{"formula": "Ag7Ga2", "sg": "P-3m1", "case": "+2% strain along the [0001] axis, no transverse cell relaxation", "xc": "r2SCAN", "mean distance to the nearest neighbour [Å]": 2.764, "shortest distance from Ag to its first shell of neighbours [Å]": 2.707, "longest distance from Ag to its first shell of neighbours [Å]": 3.457}